| formula | symmetry | theory | volume [Å³/atom] |
|---|---|---|---|
| monoclinic Ni$_{5}$AgCu$_{4}$Bi$_{2}$ | Cm | r2SCAN meta-GGA | 13.7 |